Computed values

MgBeSi2N4 in Pmn21, #31 by DD-RSH-CAM -> calculated Eg^dir − Eg (DD-RSH-CAM) 0.02 eV
WS2 in P31m by DD-RSH-CAM with spin-orbit coupling -> calculated Eg^dir − Eg (DD-RSH-CAM) 0.03 eV